PBEsol run on ordered Si0.75Ge0.25C (No. 8) finished: alloy formation enthalpy from the P63mc parent compounds SiC and GeC = 9.873 meV per atom